First-principles data

Q: What does PBEsol give for perovskite BaTiO3 with 1 Ba replaced by La and 1 Ti by Ga in a supercell of 8 formula units (one SQS supercell, lattice and ions fully relaxed) (remark: not checked against measurements)?
A: The relative energy ΔE referenced to 0.875 perovskite BaTiO3 and 0.125 perovskite LaGaO3 is 20.6 meV per formula unit.